Task: estimate the r²SCAN result for MgSn4Se5 (I4/m).
Answer: formation energy -0.59 eV per atom